Computed values

* gaseous As(iPr)Cl, name: chloro(isopropyl)arsenic: ωB97M-V//ωB97X-D3(BJ) (remark: not checked against measurements) electron affinity E(optimized neutral) − E(optimized anion) 1.34 eV
* gaseous ZrF4(OMe2), name: (dimethyl ether)tetrafluorozirconium: PBE0-D3(BJ)//ωB97X-D3(BJ) (remark: not checked against measurements; the ion is at best metastable; a dipole-bound anion wouldn't show in this basis) electron affinity E(optimized neutral) − E(optimized anion) -0.08 eV